Calculated properties

When the (10-11) surface of geikielite (MgTiO3) (R-3) (4.2 Å film) is calculated with PBEsol, the ionisation energy is 5.39 eV. When a sheet of SnZnS2 (Cm) (1 layer) is calculated with MS-PBEl (remark: doubtful), the ionisation energy is 5.89 eV.